Computed values

Q: What does ωB97X-D3(BJ) give for an intermediate of the gas-phase ligand exchange Hf(CH3O)4 + SiH3N(CH3)2 → Hf(N(CH3)2)(CH3O)3 + SiH3OCH3 (on the singlet surface, new bonds made with the old ones still present)?
A: The interatomic distance R(Hf-O) for the bond cleaved during the reaction is 2.07 Å, the Mayer bond order of the Hf–O bond broken in the reaction is 0.62, the interatomic distance R(Si-N) for the bond cleaved during the reaction is 1.82 Å, the Mayer bond order of the Si–N bond broken in the reaction is 0.82, the Hf–N distance (bond formed in the reaction) is 2.36 Å and the hafnium-nitrogen bond order from Mayer analysis for the bond that the reaction forms is 0.36.

Task: estimate the B3LYP-D4/C-PCM result for the first transition state of Hf-O bond breaking in the aqueous etching of HfO₂ by HF (modeled with the Hf(OH)F₂-OHf(OH)₃ cluster) (3 further explicit waters, etchant at 1 mol/L, a path on which the metal first binds the new group; at this point: Hf-F forms and H transfer).
Answer: Hf(central)–O(leaving) bond length 2.164 Å, imaginary frequency magnitude 54 cm^-1, forming Hf–F bond distance 3.358 Å and angle between the forming bond and the leaving-group bond 88 °

Q: What does ωB97X-D3(BJ) give for the gas-phase protolysis Hf(CH3O)4 + HCOOH → Hf(CH3O)3(HCOO) + CH3OH?
A: The length of the first reactant's hafnium–oxygen bond undergoing reaction is 1.93 Å, the MBO(Hf–O) for the reacting bond in the first reactant is 0.98, the Hirshfeld stockholder charge of the first reactant's hafnium atom is 0.88 e, the second reactant's reacting H–O bond length is 0.97 Å and the Mayer bond order of the reacting H-O bond in the second reactant is 0.95.